Simulation summary

Bi2Mg4O9 (space group P-3c1) | r2SCAN+rVV10 | density 6.41 g/cm³ | energy above competing phases -8 meV/atom | cohesive energy 4.63 eV/atom
Ba2CuO2Br (space group R-3m) | r²SCAN | formation energy -2.27 eV/atom
(210) V8N surface (space group P42/mnm) | r²SCAN | surface energy 2.89 J/m2
(01-15) ZnMnTe2 surface (space group R3m) | r2SCAN+rVV10 (remark: may be polar) | surface energy 0.56 J/m2
Nb3Pd (space group Pm-3n), (100) surface | r²SCAN | work function 4.09 eV
LaY7O12 (space group C2/c) | HSE (remark: without LO-TO splitting) | highest zone-center phonon 591 cm-1
BaZn11 (space group I41/amd) | r²SCAN | energy of the cheapest swap of two unlike atoms 3.42 eV
SrTa2Sb2O9 (space group Fmm2) | DD-r2SCANH with spin-orbit coupling | excess of the least direct gap over the band gap by DD-r2SCANH 0.38 eV
Pd8OsSe15 (space group R3) | r2SCAN+rVV10 | volume 19.8 Å³/atom
Cd3BeS4 (space group I-42m) | QSGW | calculated band gap 3.63 eV
SrPtSi (space group P213), (520) surface | r²SCAN | surface energy 1.20 J/m2
CaNdTe2 (space group P4/nmm) | r2SCAN+rVV10 | volume 31.6 Å³/atom
MgP2N4 (space group I-4) | HSE | calculated least direct gap 6.24 eV
TcIn32As7P24 (space group P1) | r2SCAN+rVV10 | volume 25.9 Å³/atom
Au2CdZn (space group P4/mmm) | r²SCAN | bulk modulus 119 GPa
NaInSe2 (space group R-3m) | r²SCAN | density 5.12 g/cm³ | energy above competing phases -45 meV/atom | cohesive energy 3.15 eV/atom